Calculated properties

Calculations on the reaction Si-CH3 + CH3OH → Si-OCH3 + CH4 of one molecule with one Si-CH3 bond in Si36N22C28H54 model of a-SiCN:H at 39 at% H (for one representative 1.86 Å Si–C bond, attacked Si coordinated by 3 N and 1 C, leaving C by 3 H and 1 Si, at 109°, 112° and 113° to the breaking bond) with PBE0-D3(BJ) on r2SCAN+rVV10 geometries (remark: not checked against measurements; the glass is a bond-switching model) yield an energy of the molecule beside the bond before it reacts (relative to the free gas and the empty glass) of -0.58 eV.
Calculations on the reaction Si-CH3 + HCl → Si-Cl + CH4 of one molecule with one Si-CH3 bond in Si27C18O45H54 model of porous organosilicate glass (SiCOH) with two methyls for every three silicon atoms (at one 1.84 Å bond picked for a low transition state, with the attacked Si bonded to O at 1.62, O at 1.62, O at 1.63 and C at 1.84 Å, and the leaving C to 3 H and 1 Si at angles of 111°, 111° and 112° to the bond) with rev-vdW-DF2 on r2SCAN+rVV10 geometries (remark: not checked against measurements; the glass is a bond-switching model) yield an energy of the molecule beside the bond before it reacts (relative to the free gas and the empty glass) of -0.39 eV.
Calculations on the reaction Nb-O + H2O → Nb-OH + H-O of one molecule with one Nb-O bond in a-Nb2O5 (attack on Nb bonded to 5 O, cleaving one typical 1.91 Å bond to O that bridges 2 Nb at 151°) with PBE0-D3(BJ) on r2SCAN+rVV10 geometries (remark: not checked against measurements; a learned potential made the glass; other bonds change too; the search is unsure in glasses with a metal) yield an energy of the molecule beside the bond before it reacts (relative to the free gas and the empty glass) of -0.83 eV.
With rev-vdW-DF2 on r2SCAN+rVV10 geometries, we obtain for the reaction Si-O + H2O → Si-OH + H-O of one molecule with one Si-O bond in BSG oxide with a 4:15 B-to-Si atomic ratio (simulation cell Si30B8O72) (attack on Si bonded to 4 O, cleaving one typical 1.63 Å bond to O that bridges 2 Si at 140°) (remark: not checked against measurements; the glass is a bond-switching model) an energy of the molecule beside the bond before it reacts (relative to the free gas and the empty glass) of -0.41 eV.
With PBE0-D3(BJ) on r2SCAN+rVV10 geometries, we obtain for the reaction Si-N + HF → Si-F + H-N of one molecule with one Si-N bond in hydrogenated amorphous silicon carbonitride (SiCN:H) with 21% H (modelled as Si46N32C26H28) (at one 1.73 Å bond picked as typical, with the attacked Si bonded to 2 N and 2 C, and the leaving N to 3 Si at angles of 121° and 122° to the bond) (remark: not checked against measurements; the glass is a bond-switching model; this glass's gap and easiest reactions may be those of defects) an energy of the molecule beside the bond before it reacts (relative to the free gas and the empty glass) of -0.29 eV.
With r2SCAN+rVV10, we obtain for the reaction Si-O + HBr → Si-Br + H-O of one molecule with one Si-O bond in organosilica glass (SiCOH) with equimolar CH3 and Si (model composition Si22C22O33H66) (at one 1.64 Å bond picked for a low transition state, with the attacked Si bonded to O at 1.62, O at 1.64, O at 1.65 and C at 1.84 Å, and the leaving O to 2 Si at an angle of 127° to the bond) (remark: not checked against measurements; the glass is a bond-switching model) an energy of the molecule beside the bond before it reacts (relative to the free gas and the empty glass) of -0.49 eV.
With rev-vdW-DF2 on r2SCAN+rVV10 geometries, we obtain for the reaction P=O + NH3 → P(NH2)-OH of one molecule with one P=O bond in glassy phosphosilicate network of composition Si32P4O74 with 0.125 P atoms per Si (at one 1.45 Å bond chosen for a low-energy saddle point, where the P under attack has 4 O neighbours and the O of the double bond has 1 P) (remark: not checked against measurements; the glass is a bond-switching model; other bonds change too) an energy of the molecule beside the bond before it reacts (relative to the free gas and the empty glass) of -0.42 eV.
Calculations on the reaction Si-F + H2O → Si-OH + HF of one molecule with one Si-F bond in fluorosilicate glass (SiOF) with 7% F (modelled as Si36F8O68) (at one 1.58 Å bond picked as typical, with the attacked Si bonded to F at 1.58, O at 1.60, O at 1.60 and O at 1.63 Å, and the leaving F to 1 Si) with r2SCAN on r2SCAN+rVV10 geometries (remark: not checked against measurements; the glass is a bond-switching model) yield an energy of the molecule beside the bond before it reacts (relative to the free gas and the empty glass) of -0.33 eV.
Calculations on the reaction B-N + H2 → B-H + H-N of one molecule with one B-N bond in H-containing amorphous SiBCN (8 at.% H, simulated as Si28B24N54C8H10) (at one 1.44 Å bond picked for a low product, with the attacked B bonded to 2 N and 1 C, and the leaving N to 1 H and 2 B at angles of 104° and 114° to the bond) with r2SCAN on r2SCAN+rVV10 geometries (remark: not checked against measurements; the glass is a bond-switching model; this glass's gap and easiest reactions may be those of defects) yield an energy of the molecule beside the bond before it reacts (relative to the free gas and the empty glass) of 0.17 eV.
Calculations on the reaction Si-O + HF → Si-F + H-O of one molecule with one Si-O bond in a-Si4O5N2 (for one 1.64 Å Si–O bond selected for low transition-state energy, attacked Si coordinated by 3 O and 1 N, leaving O by 2 Si, Si–O–Si angle 94°) with PBE0-D3(BJ) on r2SCAN+rVV10 geometries (remark: not checked against measurements; a learned potential made the glass) yield an energy of the molecule beside the bond before it reacts (relative to the free gas and the empty glass) of -0.46 eV.
Calculations on the reaction Si-C + HF → Si-F + H-C of one molecule with one Si-C bond in hydrogenated amorphous silicon carbide (SiC:H) with 42% H (modelled as Si40C44H60) (at one 1.92 Å bond picked as typical, with the attacked Si bonded to 4 C, and the leaving C to 2 H and 2 Si at angles of 103°, 109° and 120° to the bond) with rev-vdW-DF2 on r2SCAN+rVV10 geometries (remark: not checked against measurements; the glass is a bond-switching model) yield an energy of the molecule beside the bond before it reacts (relative to the free gas and the empty glass) of 0.54 eV.
With r2SCAN on r2SCAN+rVV10 geometries, we obtain for the reaction Al-O + NH3 → Al-NH2 + H-O of one molecule with one Al-O bond in a-Zr2Al2O7 (scission of one typical 1.85 Å bond, first shell of attacked Al: 6 O, of departing O: 2 Al + 1 Zr, O-centered angles involving this bond 111° and 114°) (remark: not checked against measurements; a learned potential made the glass; other bonds change too; the search is unsure in glasses with a metal) an energy of the molecule beside the bond before it reacts (relative to the free gas and the empty glass) of 2.60 eV.
With r2SCAN+rVV10, we obtain for the reaction Si-O + NH3 → Si-NH2 + H-O of one molecule with one Si-O bond in BPSG with an atomic ratio B:P:Si = 3:2:14 (modeled as Si28B6P4O75) (attack on Si bonded to 4 O, cleaving one typical 1.61 Å bond to O that bridges 2 Si at 150°) (remark: not checked against measurements; the glass is a bond-switching model; other bonds change too) an energy of the molecule beside the bond before it reacts (relative to the free gas and the empty glass) of -0.39 eV.
With rev-vdW-DF2 on r2SCAN+rVV10 geometries, we obtain for the reaction Si-O + NH3 → Si-NH2 + H-O of one molecule with one Si-O bond in a-SiO_x with x = 1.75 (simulation cell: Si40O70) (attack on the Si of an SiO4 unit at one 1.63 Å bond chosen for a low saddle point, leaving O shared by 2 Si with a bridging angle of 140°) (remark: not checked against measurements; the glass is a bond-switching model) an energy of the molecule beside the bond before it reacts (relative to the free gas and the empty glass) of -0.63 eV.
With rev-vdW-DF2 on r2SCAN+rVV10 geometries, we obtain for the reaction Si-C + NH3 → Si-NH2 + H-C of one molecule with one Si-C bond in amorphous Si-O-C network in which 9% of the atoms are C and none are H (model stoichiometry Si42C10O64) (one site selected for low TS energy, d(Si–C) = 1.94 Å, attacked Si with 3 O and 1 C neighbors, leaving C with 4 Si, ∠Si–C–Si = 106°, 110°, 114° from the attacked bond) (remark: not checked against measurements; the glass is a bond-switching model) an energy of the molecule beside the bond before it reacts (relative to the free gas and the empty glass) of -0.67 eV.
With r2SCAN on r2SCAN+rVV10 geometries, we obtain for the reaction Ti-O + NH3 → Ti-NH2 + H-O of one molecule with one Ti-O bond in amorphous TiO2 (at one 2.02 Å bond picked as typical, with the attacked Ti bonded to 6 O, and the leaving O to 3 Ti at angles of 109° and 129° to the bond) (remark: not checked against measurements; a learned potential made the glass; other bonds change too; the search is unsure in glasses with a metal) an energy of the molecule beside the bond before it reacts (relative to the free gas and the empty glass) of 1.81 eV.
Calculations on the reaction Si-N + NH3 → Si-NH2 + H-N of one molecule with one Si-N bond in a-Hf2Si2O5N2 (for one typical Si–N bond of length 1.72 Å, Si bound to 2 O and 2 N, departing N bound to 3 Si, Si–N–Si angles of 109° and 128° to this bond) with r2SCAN on r2SCAN+rVV10 geometries (remark: not checked against measurements; a learned potential made the glass; the search is unsure in glasses with a metal) yield an energy of the molecule beside the bond before it reacts (relative to the free gas and the empty glass) of 0.60 eV.
Calculations on the reaction Si-O + H2 → Si-H + H-O of one molecule with one Si-O bond in H-containing amorphous SiOCN (11 at.% H, simulated as Si40O40N18C10H14) (at a single typical bond 1.63 Å long, where the attacked Si has 2 Si–O, 1 Si–N and 1 Si–C bonds and the leaving O has 2 O–Si bonds 126° apart) with PBE0-D3(BJ) on r2SCAN+rVV10 geometries (remark: not checked against measurements; the glass is a bond-switching model) yield an energy of the molecule beside the bond before it reacts (relative to the free gas and the empty glass) of -0.16 eV.
With r2SCAN+rVV10, we obtain for the reaction Si-O + HF → Si-F + H-O of one molecule with one Si-O bond in amorphous Zn2SiO4 (at one 1.65 Å bond picked as typical, with the attacked Si bonded to 4 O, and the leaving O to 1 Si and 2 Zn at angles of 117° and 134° to the bond) (remark: not checked against measurements; a learned potential made the glass; the search is unsure in glasses with a metal) an energy of the molecule beside the bond before it reacts (relative to the free gas and the empty glass) of -0.24 eV.
Calculations on the reaction Si-O + H2 → Si-H + H-O of one molecule with one Si-O bond in a-Si2N2O (for one 1.63 Å Si–O bond selected for low transition-state energy, attacked Si coordinated by 3 O and 1 N, leaving O by 2 Si, Si–O–Si angle 120°) with rev-vdW-DF2 on r2SCAN+rVV10 geometries (remark: not checked against measurements; a learned potential made the glass) yield an energy of the molecule beside the bond before it reacts (relative to the free gas and the empty glass) of -0.11 eV.
With PBE0-D3(BJ) on r2SCAN+rVV10 geometries, we obtain for the reaction Si-OH + NH3 → Si-NH2 + H2O of one molecule with one Si-OH bond in amorphous SiO2 with one OH group per six Si atoms (Si36O75H6 model) (scission of one typical 1.61 Å bond, first shell of attacked Si: 4 O, of departing O: 1 H + 1 Si, O-centered angle involving this bond 123°) (remark: not checked against measurements; the glass is a bond-switching model) an energy of the molecule beside the bond before it reacts (relative to the free gas and the empty glass) of -0.51 eV.
Calculations on the reaction Si-O + H2O → Si-OH + H-O of one molecule with one Si-O bond in a-Y2Si2O7 (single site picked for low TS energy, d(Si–O) = 1.62 Å, attacked Si coordination 4 O, leaving O coordination 1 Si + 2 Y, angles to the bond at that O = 94°, 126°) with r2SCAN+rVV10 (remark: not checked against measurements; a learned potential made the glass; other bonds change too; the search is unsure in glasses with a metal) yield an energy of the molecule beside the bond before it reacts (relative to the free gas and the empty glass) of -1.13 eV.
Calculations on the reaction Ga-O + H2 → Ga-H + H-O of one molecule with one Ga-O bond in a-InGaZnO4 (single site chosen for a low-energy product: bond length 1.84 Å, Ga under attack bound to 4 O, departing O bound to 2 Ga and 1 Zn with angles of 89° and 96° to that bond) with r2SCAN on r2SCAN+rVV10 geometries (remark: not checked against measurements; a learned potential made the glass; the search is unsure in glasses with a metal) yield an energy of the molecule beside the bond before it reacts (relative to the free gas and the empty glass) of 1.03 eV.
With PBE0-D3(BJ) on r2SCAN+rVV10 geometries, we obtain for the reaction Zr-O + H2O → Zr-OH + H-O of one molecule with one Zr-O bond in a-ZrSiO4 (scission of one typical 1.99 Å bond, first shell of attacked Zr: 8 O, of departing O: 1 Si + 1 Zr, O-centered angle involving this bond 160°) (remark: not checked against measurements; a learned potential made the glass; other bonds change too; the search is unsure in glasses with a metal) an energy of the molecule beside the bond before it reacts (relative to the free gas and the empty glass) of -0.97 eV.
Calculations on the reaction Si-O + H2O → Si-OH + H-O of one molecule with one Si-O bond in organosilicate glass (SiCOH) with CH2 as a quarter of its bridges (modelled as Si32C16O48H32) (at one 1.63 Å bond picked as typical, with the attacked Si bonded to 4 O, and the leaving O to 2 Si at an angle of 144° to the bond) with rev-vdW-DF2 on r2SCAN+rVV10 geometries (remark: not checked against measurements; the glass is a bond-switching model) yield an energy of the molecule beside the bond before it reacts (relative to the free gas and the empty glass) of -0.39 eV.
Calculations on the reaction Si-H + H2O → Si-OH + H2 of one molecule with one Si-H bond in hydrogenated amorphous silicon nitride (SiN:H) with 20% H (modelled as Si44N62H26) (at one 1.48 Å bond picked as typical, with the attacked Si bonded to H at 1.48, N at 1.74, N at 1.75 and N at 1.78 Å, and the leaving H to 1 Si) with r2SCAN on r2SCAN+rVV10 geometries (remark: not checked against measurements; the glass is a bond-switching model) yield an energy of the molecule beside the bond before it reacts (relative to the free gas and the empty glass) of -0.50 eV.
Calculations on the reaction Ga-O + H2O → Ga-OH + H-O of one molecule with one Ga-O bond in amorphous Ga2O3 (at one 1.84 Å bond picked as typical, with the attacked Ga bonded to 5 O, and the leaving O to 3 Ga at angles of 99° and 129° to the bond) with PBE0-D3(BJ) on r2SCAN+rVV10 geometries (remark: not checked against measurements; a learned potential made the glass; other bonds change too; the search is unsure in glasses with a metal) yield an energy of the molecule beside the bond before it reacts (relative to the free gas and the empty glass) of -0.72 eV.
Calculations on the reaction Hf-O + H2O → Hf-OH + H-O of one molecule with one Hf-O bond in amorphous HfSiO4 (at one 2.24 Å bond picked as typical, with the attacked Hf bonded to 6 O, and the leaving O to 1 Si and 2 Hf at angles of 104° and 127° to the bond) with r2SCAN+rVV10 (remark: not checked against measurements; a learned potential made the glass; other bonds change too; the search is unsure in glasses with a metal) yield an energy of the molecule beside the bond before it reacts (relative to the free gas and the empty glass) of -0.89 eV.
Calculations on the reaction Al-O + H2 → Al-H + H-O of one molecule with one Al-O bond in a-Al2O3 (single 1.72 Å bond picked for low TS energy, attacked Al 4-fold coordinated by O, leaving O 3-fold coordinated by Al with its other bonds at 127° and 148° to this one) with rev-vdW-DF2 on r2SCAN+rVV10 geometries (remark: not checked against measurements; a learned potential made the glass; other bonds change too; the search is unsure in glasses with a metal; includes a lasting rearrangement of the glass) yield an energy of the molecule beside the bond before it reacts (relative to the free gas and the empty glass) of 0.32 eV.
With r2SCAN on r2SCAN+rVV10 geometries, we obtain for the reaction Si-O + NH3 → Si-NH2 + H-O of one molecule with one Si-O bond in regular-density glassy SiO2 (structure created by bond switching) (attack on Si bonded to 4 O, cleaving one typical 1.61 Å bond to O that bridges 2 Si at 132°) (remark: not checked against measurements; the glass is a bond-switching model) an energy of the molecule beside the bond before it reacts (relative to the free gas and the empty glass) of -0.03 eV.
Calculations on the reaction La-O + H2O → La-OH + H-O of one molecule with one La-O bond in amorphous La2Si2O7 (at one 2.16 Å bond picked for a low transition state, with the attacked La bonded to 6 O, and the leaving O to 3 La at angles of 127° and 138° to the bond) with PBE0-D3(BJ) on r2SCAN+rVV10 geometries (remark: not checked against measurements; a learned potential made the glass; other bonds change too; the search is unsure in glasses with a metal) yield an energy of the molecule beside the bond before it reacts (relative to the free gas and the empty glass) of -1.29 eV.
Calculations on the reaction Si-O + H2O → Si-OH + H-O of one molecule with one Si-O bond in a-SiO_x with x = 1.5 (simulation cell: Si44O66) (one reaction site chosen for its low-lying saddle point, scissile bond 1.64 Å, target Si with a first shell of 3 O and 1 Si, leaving O shared by 2 Si at an angle of 141°) with PBE0-D3(BJ) on r2SCAN+rVV10 geometries (remark: not checked against measurements; the glass is a bond-switching model) yield an energy of the molecule beside the bond before it reacts (relative to the free gas and the empty glass) of -0.36 eV.